{"formula": "IrPS (110) surface", "sg": "P2₁3, #198", "xc": "r2SCAN+rVV10", "γ_surf [J m-2]": 2.39}